compound, symmetry, system, expt., functional, remark, result
CdHgTe2, R3m, "(11-20) surface, 9.2 Å film", -, DFT-PBE, -, electron affinity (EA) 4.1 eV
SiO2, C2, "neutral O interstitial, 24-atom cell, O-rich", -, DFT-r2SCAN, doubtful: it includes the strain energy of another functional's geometry, formation energy 1.7 eV
BeCdHg2Zn4Se4Te4, "Fmm2, no. 42", -, -, DFT-PBEsol, -, average distance from Be to its 4 nearest neighbors 2.358 angstrom
Cd2SeTe, P3m1, "(11-20) surface, 13.3 Å film", -, DFT-PBE, -, calculated E_g^dir 1.165 eV
Sc2GaN3, "Immm, no. 71", -, -, PET-OMat-S (machine-learned potential), -, V/N 11 Å³/atom
Sn3Ge2, "P4/mbm, no. 127", -, -, DFT-PBEsol, -, density of electronic states g(E) within roughly 0.2 eV on either side of the Fermi level 0.490 states/eV per atom
GaAlPAs, "P3m1, no. 156", -, -, MS2, -, calculated max. energy gap near E_F 1.598 eV; calculated highest occupied to lowest unoccupied eigenvalue gap 1.598 eV
D024 HfPt3, P63/mmc, "Y substituting for Hf (site 1 of 2), 1 in 8", -, PET-OMAD-S (machine-learned potential), -, substitutional energy 0.3 eV
Co2NiSi6, P-3m1, -, -, DFT-PBEsol, -, lattice parameter a 3.757 angstrom; c lattice constant 9.262 angstrom; density 5.062 g/cc; average distance from each atom to its closest neighbor 2.283 angstrom; shortest interatomic contact 2.264 angstrom
Bi-I(0001) surface, -, 7.8 Å thick, -, DFT-r2SCAN, -, density of electronic states g(E) within roughly 0.2 eV on either side of the Fermi level 0.144 states/eV per atom
galena (PbS), -, "Se_S center, substitution level 1/16", "undoped PbS (cubic, Fm-3m): band gap = 0.41 eV (298 K)", HSE06@PBE, -, calculated max. energy gap near E_F 0.883 eV; calculated highest occupied to lowest unoccupied eigenvalue gap 0.883 eV
W2CoB2, "Immm, no. 71", -, -, DFT-PBEsol, -, density of electronic states g(E) within roughly 0.2 eV on either side of the Fermi level 0.477 states/eV per atom